First-principles data

With r2SCAN+U+rVV10, we obtain for KCuMnBr5 in C2/c an unsigned quadrupole coupling constant (QCC) of Cu of 66.3 MHz, a position of the highest-frequency peak in the copper NQR spectrum of 33.1 MHz, a principal component of the electric field gradient at the manganese site of -2.28 ×10²¹ V/m², a manganese electric field gradient (EFG) asymmetry parameter of 0.50, an unsigned quadrupole coupling constant (QCC) of Mn of 18.2 MHz and a position of the highest-frequency peak in the manganese NQR spectrum of 5.23 MHz.
With DFT-r2SCAN, we obtain for ScPt5Sb in P4/mmm a bulk modulus of 193 GPa.